Calculated properties

Formula, Space group, Method, Result
MgZn2N2, "P-3m1, #164", r2SCAN meta-GGA, density 5.60 g/cm³; cohesive energy 3.17 eV/atom
NpNiB4, "Pbam, #55", r2SCAN meta-GGA, volume 9.7 Å³ per atom